Relaxed structures from a DFT study of interstitial C at the threading mixed (a+c) dislocation in AlN (P63mc)

They can include metastable forms and reference structures, such as a clean host or a free molecule. Learned potentials proposed many of the starting structures, and made any amorphous part.

The defect in the dipole's cell (Al336CN336, charge +2), relaxed in r2SCAN:
673
Lattice="18.421 -18.8895 1.8583 18.7425 18.8895 -2.6399 0 0 9.9566" pbc="T T T"
N 22.892 11.656 -1.533
Al 27.472 7.241 -1.414
N 19.833 11.697 -1.397
N 16.706 11.75 -1.419
Al 25.929 9.857 -1.27
N 18.503 14.414 -1.183
N 21.574 14.375 -1.25
N 15.325 14.518 -1.224
Al 26.056 4.579 -1.052
Al 24.425 7.208 -1.083
Al 13.495 9.906 -1.138
Al 15.108 7.188 -0.995
Al 22.873 9.871 -0.992
Al 24.462 12.522 -1.01
Al 18.256 7.208 -0.879
Al 21.362 7.199 -0.908
Al 16.657 9.91 -0.919
Al 19.789 9.89 -0.874
Al 15.152 12.648 -0.864
N 20.411 17.1 -0.925
N 17.337 17.158 -0.866
Al 27.897 2.026 -0.766
Al 16.829 4.508 -0.801
Al 19.95 4.515 -0.774
Al 23.026 4.519 -0.85
Al 21.416 12.568 -0.797
Al 24.834 1.855 -0.692
Al 18.319 12.594 -0.742
Al 34.511 1.003 -0.57
Al 31.42 1.221 -0.594
Al 18.671 1.816 -0.589
Al 21.755 1.819 -0.618
Al 29.563 -0.506 -0.493
Al 17.045 15.345 -0.506
Al 20.112 15.288 -0.526
Al 26.613 -0.788 -0.439
N 31.872 4.685 -0.303
Al 18.948 18.021 -0.203
Al 28.397 -3.404 -0.057
Al 9.444 0.449 -0.063
Al 33.408 3.71 -0.066
N 7.093 4.409 -0.008
N 30.117 -4.42 0.077
Al 6.562 0.779 0.072
Al 3.51 0.871 0.095
Al 13.17 -3.685 0.229
N 28.948 4.67 0.314
N 8.822 7.086 0.294
Al 30.301 -6.327 0.443
Al 5.43 3.535 0.403
N 10.37 9.882 0.441
N 10.37 4.267 0.475
N 27.419 7.26 0.466
N 8.715 -4.668 0.634
Al 8.62 3.424 0.607
N 11.958 7.114 0.649
N 25.885 9.886 0.615
Al 11.757 -6.373 0.703
Al 30.525 3.956 0.706
Al 7.18 6.193 0.7
N 7.166 -7.276 0.793
N 26.04 4.561 0.828
N 24.402 7.212 0.804
N 13.506 9.961 0.778
Al 28.997 6.426 0.881
N 15.118 7.196 0.917
N 22.842 9.889 0.899
N 24.407 12.563 0.877
Al 10.245 -9.019 0.972
Al 10.269 -3.875 0.995
N 13.673 4.411 0.961
N 23.033 4.509 1.042
Al 10.352 6.11 1.036
N 18.261 7.209 1.024
N 21.356 7.201 0.987
Al 27.459 9.016 1.038
N 16.657 9.926 0.986
N 19.773 9.905 1.025
N 32.673 -1.601 1.087
N 27.954 1.959 1.118
N 16.847 4.495 1.107
N 19.965 4.505 1.126
N 21.371 12.599 1.099
N 15.147 12.705 1.055
Al 8.739 -6.415 1.203
N 5.826 -4.577 1.179
N 24.861 1.831 1.207
Al 11.922 8.955 1.186
N 18.285 12.624 1.161
N 34.527 1.044 1.329
N 31.469 1.321 1.299
N 12.5 1.61 1.327
N 15.601 1.762 1.307
N 18.693 1.8 1.313
N 21.779 1.803 1.282
Al 25.969 6.35 1.304
Al 13.48 11.802 1.347
N 29.554 -0.559 1.377
Al 27.605 3.751 1.382
Al 13.551 6.249 1.417
Al 24.402 8.985 1.374
N 20.054 15.327 1.371
N 16.991 15.375 1.392
Al 32.482 -3.348 1.484
N 7.799 -1.97 1.508
N 20.5 -0.907 1.511
N 23.568 -0.894 1.482
N 26.611 -0.806 1.451
Al 12.157 3.433 1.539
Al 22.919 6.305 1.542
Al 15.074 9.015 1.467
N 4.739 -1.835 1.629
N 11.319 -1.332 1.633
N 14.345 -0.997 1.629
N 17.424 -0.919 1.556
Al 24.6 3.638 1.631
Al 16.711 6.308 1.6
Al 19.834 6.307 1.636
Al 18.224 9.005 1.599
Al 21.331 8.986 1.564
Al 22.914 11.649 1.556
Al 16.703 11.705 1.64
N 22.323 -14.39 1.726
Al 7.389 -3.75 1.737
N 19.214 -3.615 1.735
N 22.286 -3.616 1.698
N 25.349 -3.585 1.719
Al 34.327 -0.762 1.714
Al 15.316 3.577 1.714
Al 21.539 3.61 1.743
Al 19.84 11.678 1.683
N 18.9 18.061 1.692
N 19.207 -14.338 1.75
N 28.298 -3.397 1.796
Al 31.3 -0.508 1.848
N 9.415 0.484 1.798
Al 18.444 3.61 1.77
N 33.38 3.775 1.804
Al 21.575 14.353 1.837
N 16.147 -14.274 1.909
N 20.923 -11.69 1.875
N 24.07 -11.743 1.927
N 22.531 -9.026 1.92
N 17.825 -6.312 1.949
N 20.915 -6.32 1.856
N 24.03 -6.325 1.88
N 16.157 -3.636 1.852
Al 23.358 0.925 1.915
Al 26.464 1.023 1.856
Al 15.488 14.415 1.92
Al 18.52 14.39 1.895
Al 18.86 -17.969 2.002
N 17.825 -11.648 1.978
N 19.415 -8.996 1.951
N 25.673 -9.038 2.032
N 27.168 -6.257 2.036
Al 4.413 -3.644 2.005
N 6.569 0.82 1.961
Al 14.124 0.83 2.005
N 3.525 0.898 1.992
Al 17.188 0.895 1.981
Al 20.269 0.906 1.959
Al 29.629 1.489 1.952
N 16.329 -8.983 2.125
Al 29.795 -4.403 2.145
N 13.142 -3.761 2.094
Al 25.139 -1.747 2.141
Al 28.2 -1.563 2.144
Al 33.058 1.996 2.084
Al 20.734 -15.293 2.239
N 14.759 -11.609 2.246
N 14.765 -6.345 2.176
Al 18.995 -1.804 2.191
Al 22.065 -1.797 2.154
Al 11.174 0.518 2.18
Al 17.357 17.143 2.216
Al 20.408 17.078 2.155
Al 17.665 -15.247 2.328
N 30.297 -6.224 2.337
Al 15.935 -1.827 2.273
Al 9.493 -1.499 2.342
Al 6.359 -1.017 2.296
N 5.454 3.573 2.31
Al 22.463 -12.621 2.43
N 13.256 -8.975 2.443
Al 17.716 -4.51 2.44
Al 20.769 -4.511 2.354
Al 23.842 -4.501 2.356
Al 12.896 -1.972 2.392
Al 3.269 -0.921 2.371
Al 19.365 -12.579 2.462
Al 20.964 -9.907 2.506
Al 24.078 -9.942 2.542
Al 19.382 -7.204 2.511
Al 22.471 -7.221 2.471
Al 26.888 -4.415 2.46
N 8.643 3.441 2.502
N 30.394 3.669 2.464
Al 17.885 -9.88 2.616
Al 25.594 -7.214 2.557
N 11.705 -6.343 2.582
Al 14.705 -4.555 2.645
N 7.212 6.22 2.609
Al 16.309 -12.533 2.65
N 11.715 -11.596 2.662
Al 27.207 -9.979 2.734
Al 16.328 -7.206 2.684
Al 8.201 1.592 2.662
Al 5.124 1.743 2.678
Al 2.05 1.808 2.697
Al 28.727 -7.179 2.806
N 10.139 -3.655 2.766
Al 31.945 4.59 2.805
N 28.95 6.356 2.76
Al 14.828 -9.853 2.876
N 10.194 -8.996 2.853
N 27.415 8.98 2.92
Al 13.29 -12.468 3.036
Al 13.285 -7.209 3.004
N 10.409 6.121 2.959
N 8.681 -6.36 3.081
Al 11.697 -4.554 3.098
Al 7.096 4.368 3.056
N 11.963 8.957 3.105
N 25.921 6.309 3.19
Al 11.778 -9.849 3.26
N 27.517 3.662 3.25
N 13.579 6.242 3.328
N 24.365 8.966 3.262
N 13.544 11.794 3.287
Al 10.256 -7.247 3.447
N 32.354 -3.388 3.422
N 12.134 3.45 3.429
Al 29.074 4.618 3.435
N 22.882 6.28 3.437
Al 8.789 7.064 3.357
N 15.099 9.015 3.378
N 22.894 11.655 3.445
N 24.544 3.592 3.523
N 16.707 6.299 3.505
N 19.81 6.293 3.536
N 18.219 9.011 3.502
N 21.31 8.982 3.46
Al 10.34 9.847 3.501
N 16.712 11.74 3.549
N 7.284 -3.662 3.602
N 34.315 -0.718 3.602
N 15.294 3.561 3.62
N 21.495 3.578 3.642
Al 10.402 4.28 3.556
Al 27.474 7.238 3.564
N 19.836 11.696 3.581
N 31.327 -0.551 3.718
N 18.411 3.587 3.673
Al 11.937 7.101 3.71
Al 25.931 9.856 3.709
N 21.581 14.375 3.729
Al 8.837 -4.625 3.752
N 23.319 0.881 3.818
N 26.427 0.962 3.762
N 29.563 1.33 3.836
Al 13.506 9.891 3.826
N 18.523 14.421 3.796
N 15.457 14.497 3.794
N 18.872 -17.945 3.901
Al 7.216 -7.256 3.892
N 4.338 -3.595 3.895
N 14.097 0.797 3.9
N 17.155 0.862 3.88
N 20.231 0.872 3.86
Al 26.058 4.579 3.927
Al 24.426 7.208 3.896
N 30.151 -3.924 4.008
N 25.139 -1.795 4.048
N 28.218 -1.637 4.038
N 33.044 2.042 3.97
Al 13.648 4.444 4.022
Al 15.11 7.187 3.982
Al 22.874 9.871 3.986
Al 24.463 12.521 3.968
N 20.748 -15.267 4.141
N 18.961 -1.838 4.09
N 22.043 -1.833 4.056
N 11.153 0.551 4.054
Al 23.026 4.519 4.129
Al 18.258 7.207 4.1
Al 21.363 7.199 4.07
Al 16.663 9.907 4.062
Al 19.791 9.89 4.105
Al 15.187 12.653 4.14
N 20.42 17.1 4.056
N 17.352 17.164 4.119
N 17.667 -15.22 4.222
N 15.896 -1.867 4.169
Al 32.762 -1.471 4.21
N 9.433 -1.384 4.243
N 6.297 -0.959 4.198
Al 27.894 2.028 4.212
Al 16.829 4.508 4.178
Al 19.951 4.515 4.204
Al 18.324 12.598 4.231
Al 21.418 12.569 4.181
N 22.476 -12.596 4.332
Al 5.846 -4.599 4.279
N 17.678 -4.54 4.333
N 20.755 -4.534 4.253
N 23.872 -4.523 4.264
N 12.876 -2.027 4.27
N 3.211 -0.873 4.27
Al 24.835 1.856 4.289
N 19.362 -12.561 4.358
N 20.961 -9.899 4.405
N 24.098 -9.93 4.449
N 19.36 -7.214 4.407
N 22.474 -7.226 4.374
N 27.032 -4.445 4.371
C 31.358 -3.631 4.397
Al 34.541 1.03 4.42
Al 31.42 1.247 4.383
Al 12.501 1.671 4.399
Al 15.585 1.788 4.383
Al 18.671 1.816 4.39
Al 21.756 1.819 4.361
N 16.288 -12.516 4.536
N 17.863 -9.876 4.508
N 25.634 -7.215 4.47
N 14.644 -4.592 4.528
Al 29.576 -0.486 4.477
Al 17.064 15.345 4.506
Al 20.119 15.288 4.456
Al 17.399 -17.023 4.625
N 27.248 -9.971 4.65
N 16.285 -7.223 4.572
Al 7.75 -2.045 4.609
Al 17.409 -0.897 4.635
Al 20.482 -0.89 4.59
Al 23.557 -0.874 4.564
Al 26.615 -0.778 4.557
N 8.149 1.662 4.552
N 2.004 1.849 4.595
N 5.081 1.792 4.576
N 28.808 -7.157 4.744
Al 4.719 -1.866 4.709
Al 11.292 -1.214 4.73
Al 14.333 -0.957 4.706
N 31.855 4.67 4.669
Al 19.247 -14.366 4.833
Al 22.345 -14.417 4.801
N 14.785 -9.87 4.762
Al 19.204 -3.598 4.816
Al 22.281 -3.598 4.778
Al 25.379 -3.551 4.82
Al 18.955 18.023 4.776
N 13.233 -12.518 4.914
N 13.227 -7.24 4.887
Al 20.906 -6.308 4.933
Al 16.157 -3.611 4.939
Al 28.509 -3.373 4.872
Al 9.445 0.45 4.915
Al 33.406 3.717 4.913
Al 16.207 -14.307 5.001
Al 24.061 -11.755 4.997
Al 20.936 -11.7 4.954
Al 19.423 -8.992 5.033
Al 22.522 -9.022 4.995
Al 17.829 -6.299 5.033
Al 24.012 -6.31 4.951
N 11.611 -4.636 4.965
N 7.095 4.41 4.97
Al 17.859 -11.659 5.065
N 11.73 -9.882 5.141
Al 25.646 -9.038 5.104
Al 27.139 -6.247 5.106
Al 6.564 0.779 5.051
Al 3.515 0.872 5.073
Al 16.354 -8.982 5.215
Al 13.17 -3.686 5.207
Al 14.809 -11.635 5.341
N 10.196 -7.282 5.326
Al 14.786 -6.324 5.271
N 28.956 4.655 5.297
N 8.825 7.091 5.272
Al 5.432 3.536 5.381
N 27.421 7.255 5.443
N 10.391 9.901 5.408
Al 13.299 -8.986 5.538
N 10.369 4.267 5.453
Al 30.317 -6.448 5.613
N 8.716 -4.669 5.612
Al 8.62 3.424 5.586
N 11.958 7.113 5.627
N 25.886 9.884 5.593
Al 11.758 -6.374 5.682
Al 30.527 3.926 5.711
Al 7.182 6.196 5.678
N 13.517 9.936 5.74
Al 11.775 -11.625 5.762
N 7.167 -7.277 5.772
N 26.043 4.556 5.807
N 24.404 7.21 5.782
N 13.673 4.41 5.939
Al 28.998 6.416 5.858
N 15.121 7.19 5.894
N 22.843 9.889 5.878
N 24.406 12.563 5.855
Al 10.246 -9.021 5.951
Al 10.269 -3.875 5.973
N 23.037 4.505 6.021
Al 10.353 6.109 6.016
N 18.263 7.208 6.003
N 21.358 7.2 5.965
Al 27.46 9.012 6.016
N 16.66 9.925 5.97
N 19.775 9.905 6.004
N 15.164 12.666 6.033
N 32.757 -1.49 6.07
N 27.953 1.949 6.096
N 16.849 4.493 6.085
N 19.968 4.504 6.104
N 18.289 12.622 6.134
N 21.372 12.599 6.077
Al 8.74 -6.416 6.181
N 5.829 -4.578 6.158
Al 32.463 -3.303 6.24
N 24.873 1.819 6.189
Al 11.927 8.952 6.17
N 29.59 -0.541 6.346
N 34.544 1.061 6.324
N 31.463 1.356 6.275
N 12.5 1.609 6.306
N 15.602 1.761 6.286
N 18.696 1.799 6.291
N 21.785 1.799 6.261
Al 25.971 6.346 6.282
N 26.665 -0.843 6.449
Al 27.605 3.741 6.363
Al 13.552 6.247 6.396
Al 24.403 8.984 6.352
Al 13.559 11.737 6.363
N 20.032 15.324 6.354
N 16.932 15.359 6.401
N 17.36 -16.98 6.522
N 7.801 -1.97 6.487
N 17.428 -0.92 6.534
N 20.51 -0.909 6.49
N 23.592 -0.902 6.463
Al 12.158 3.432 6.518
Al 22.921 6.303 6.521
Al 15.083 9.003 6.453
Al 21.332 8.985 6.543
Al 22.914 11.65 6.534
N 4.743 -1.835 6.608
N 11.32 -1.332 6.612
N 14.347 -0.997 6.607
Al 24.605 3.631 6.61
Al 16.714 6.305 6.579
Al 19.836 6.306 6.615
Al 18.226 9.004 6.578
Al 16.714 11.712 6.628
N 22.324 -14.388 6.704
N 19.21 -14.336 6.728
Al 7.391 -3.751 6.715
N 19.224 -3.616 6.713
N 22.318 -3.618 6.679
N 25.448 -3.593 6.717
Al 34.355 -0.742 6.734
Al 15.317 3.576 6.692
Al 18.445 3.609 6.748
Al 21.541 3.608 6.722
Al 19.84 11.68 6.66
N 18.877 18.056 6.671
N 20.92 -6.32 6.833
N 16.16 -3.637 6.831
N 28.697 -3.513 6.803
Al 31.337 -0.491 6.83
N 9.416 0.484 6.776
Al 26.479 0.999 6.84
N 33.379 3.79 6.781
Al 15.295 14.45 6.786
Al 21.563 14.354 6.815
N 16.147 -14.272 6.887
N 20.924 -11.688 6.854
N 24.071 -11.741 6.906
N 19.416 -8.995 6.929
N 22.534 -9.024 6.898
N 17.827 -6.312 6.927
N 24.043 -6.326 6.854
N 6.57 0.82 6.939
Al 20.273 0.904 6.937
Al 23.365 0.918 6.894
Al 29.611 1.435 6.923
Al 18.481 14.385 6.875
Al 18.871 -17.964 6.98
N 17.825 -11.648 6.956
N 25.677 -9.035 7.013
N 27.192 -6.283 7.007
Al 4.416 -3.643 6.984
Al 14.125 0.829 6.984
N 3.528 0.898 6.971
Al 17.19 0.894 6.959
N 16.329 -8.985 7.104
N 13.143 -3.761 7.073
Al 22.08 -1.799 7.132
Al 25.173 -1.758 7.127
Al 28.302 -1.635 7.102
Al 33.059 2.013 7.065
Al 20.392 17.076 7.132
Al 20.736 -15.291 7.217
N 14.755 -11.613 7.225
N 14.765 -6.345 7.154
Al 19.001 -1.804 7.169
Al 11.174 0.518 7.158
Al 17.324 17.129 7.191
Al 17.67 -15.241 7.308
Al 20.786 -4.509 7.33
Al 23.893 -4.502 7.331
Al 15.938 -1.828 7.251
Al 9.494 -1.499 7.321
Al 6.36 -1.017 7.275
N 5.455 3.572 7.288
Al 19.366 -12.576 7.44
Al 22.464 -12.619 7.408
N 13.255 -8.976 7.421
Al 22.478 -7.217 7.449
Al 17.722 -4.51 7.417
Al 27.076 -4.427 7.399
Al 12.897 -1.972 7.37
Al 3.273 -0.92 7.351
Al 20.966 -9.905 7.484
Al 24.082 -9.94 7.521
Al 19.385 -7.202 7.489
Al 25.604 -7.207 7.538
N 30.386 -6.147 7.459
N 8.644 3.44 7.481
N 30.398 3.694 7.474
Al 16.309 -12.531 7.629
N 11.713 -11.599 7.64
Al 17.886 -9.879 7.595
N 11.705 -6.343 7.56
Al 14.707 -4.555 7.623
Al 8.202 1.591 7.64
N 7.211 6.217 7.586
Al 27.215 -9.972 7.711
Al 16.329 -7.206 7.662
N 10.139 -3.655 7.744
Al 5.125 1.743 7.657
Al 2.052 1.808 7.676
N 28.945 6.365 7.736
N 10.194 -8.997 7.831
Al 28.715 -7.166 7.821
Al 31.949 4.607 7.792
Al 14.827 -9.855 7.854
N 10.409 6.119 7.938
N 27.414 8.982 7.898
Al 13.284 -12.477 8.013
Al 13.285 -7.209 7.982
Al 7.097 4.367 8.034
N 8.681 -6.36 8.059
Al 11.697 -4.554 8.076
Al 30.439 -4.326 8.122
N 32.168 -3.467 8.09
N 11.961 8.954 8.087
Al 11.777 -9.852 8.239
N 27.515 3.66 8.229
N 25.921 6.309 8.168
N 24.364 8.966 8.24
N 13.578 6.241 8.306
Al 8.788 7.062 8.334
N 13.556 11.761 8.261
Al 10.255 -7.248 8.425
N 12.135 3.449 8.408
Al 29.065 4.629 8.409
N 22.881 6.279 8.415
N 15.092 9.014 8.364
N 21.309 8.982 8.438
N 24.543 3.59 8.5
Al 10.403 4.279 8.535
N 16.706 6.299 8.484
N 19.809 6.294 8.515
N 18.216 9.013 8.481
Al 10.335 9.849 8.48
N 7.282 -3.662 8.58
N 34.248 -0.767 8.617
N 15.294 3.561 8.598
N 21.495 3.578 8.62
Al 8.835 -4.625 8.731
N 31.308 -0.57 8.705
N 26.43 0.955 8.741
N 18.411 3.587 8.652
Al 11.937 7.103 8.688
N 20.23 0.872 8.837
N 23.318 0.88 8.795
N 29.554 1.31 8.811
N 18.878 -17.941 8.88
Al 7.216 -7.257 8.87
N 4.331 -3.595 8.875
N 14.096 0.797 8.878
N 17.154 0.862 8.858
N 33.031 2.042 8.946
N 22.04 -1.834 9.032
N 25.131 -1.8 9.026
N 28.23 -1.693 9.001
N 11.152 0.55 9.033
Al 13.648 4.443 9
N 20.749 -15.267 9.119
N 15.895 -1.867 9.147
N 18.959 -1.838 9.068
Al 32.655 -1.667 9.1
N 17.67 -15.214 9.202
N 20.749 -4.535 9.228
N 23.853 -4.532 9.232
N 12.875 -2.027 9.248
N 9.431 -1.385 9.222
N 6.293 -0.96 9.177
N 3.201 -0.875 9.25
N 19.363 -12.559 9.336
N 22.476 -12.597 9.31
Al 5.842 -4.599 9.257
N 17.676 -4.54 9.31
N 26.995 -4.473 9.303
N 20.96 -9.899 9.383
N 24.095 -9.934 9.427
N 19.359 -7.214 9.385
N 22.469 -7.228 9.351
Al 12.501 1.671 9.377
Al 15.584 1.788 9.361
N 16.289 -12.511 9.515
N 17.863 -9.875 9.486
N 25.617 -7.222 9.451
N 14.643 -4.592 9.506
Al 23.552 -0.874 9.541
N 8.148 1.661 9.53
Al 17.408 -17.014 9.612
N 27.245 -9.98 9.624
N 16.285 -7.221 9.55
Al 7.747 -2.045 9.587
Al 17.408 -0.897 9.612
Al 20.48 -0.89 9.567
N 1.997 1.846 9.574
N 5.078 1.791 9.554
N 14.786 -9.866 9.739
N 28.757 -7.209 9.705
Al 4.712 -1.866 9.687
Al 11.291 -1.214 9.708
Al 14.332 -0.956 9.684
Al 19.25 -14.364 9.812
Al 22.346 -14.417 9.779
Al 19.201 -3.598 9.793
Al 22.273 -3.599 9.752
Al 25.357 -3.566 9.768
N 13.235 -12.508 9.891
Al 20.936 -11.7 9.933
N 13.226 -7.239 9.865
Al 20.903 -6.308 9.911
Al 24.004 -6.312 9.929
N 11.61 -4.636 9.943
Al 16.156 -3.611 9.917
Al 16.209 -14.301 9.98
Al 24.061 -11.757 9.975
Al 17.86 -11.657 10.043
Al 19.423 -8.992 10.011
Al 22.521 -9.024 9.973
Al 17.828 -6.299 10.011
N 11.729 -9.879 10.12
Al 25.644 -9.044 10.077
Al 27.126 -6.26 10.076
Al 16.355 -8.98 10.193
Al 14.786 -6.323 10.249
Al 14.81 -11.629 10.318
N 10.195 -7.281 10.304
Al 13.299 -8.984 10.516
Al 11.773 -11.621 10.739
N 17.345 -16.991 11.505
